Computed values

CuGe4Se3Te2 in No. 107 (P = 4 GPa) was studied in r2SCAN+rVV10, where its theoretical band gap equals 0.00 eV.
RhPtNiGa in F-43m (+2.25% biaxial strain in the (110) plane, other dimensions held) was studied in HSE06, where its theoretical band gap equals 0.00 eV.